## LiAgSn2Si3As6 (space group I222), temperature: 300, bands: hse06, carriers: holes, doping: 19
perturbation theory (r2SCAN) results
electronic permittivity, as AMSET was given it: 13.4